Computed values

At the HSE06 (relaxed in HSE06) level, H interstitial in amorphous In-Ga-Mg-O (In:Ga:Mg = 1:1:1) (N = 154 atoms, sample 4, E_F − E_CBM = 0, with respect to ½H2) (remark: a learned potential made the glass; not checked against measurements) shows a min. E_f over sites (charge state +1) of -0.76 eV, an E_form at the most stable site (q = -1, hydride only for q = -1) of 0.35 eV and an E_form at the most stable site (OH beside 2 trapped e⁻, q = -1) of -0.36 eV.

According to HSE06 (relaxed in HSE06), H interstitial in amorphous In-Al-Zn-O (In:Al:Zn = 3:1:2) (N = 154 atoms, sample 4, E_F − E_CBM = 0, with respect to ½H2) (remark: a learned potential made the glass; not checked against measurements; includes a lasting rearrangement of the glass) has an E_form at the most stable site (OH beside 2 trapped e⁻, q = -1) of -0.06 eV.

According to DFT-r2SCAN, interstitial H in non-crystalline In-Sn oxide of metal ratio In:Sn = 5:1 (N = 155 atoms, sample 4, E_F − E_CBM = 0, with respect to ½H2) (remark: a learned potential made the glass; not checked against measurements) has a min. E_f over sites (charge state +1) of -1.98 eV and an E_form at the most stable site (q = -1, hydride only for q = -1) of 0.83 eV.

At the DFT-HSE06 level, H interstitial in amorphous In-Ga-Sn-O (In:Ga:Sn = 4:1:1) (N = 155 atoms, sample 6, E_F − E_CBM = 0, with respect to ½H2) (remark: a learned potential made the glass; not checked against measurements; includes a lasting rearrangement of the glass) shows an E_form at the most stable site (OH beside 2 trapped e⁻, q = -1) of -0.08 eV.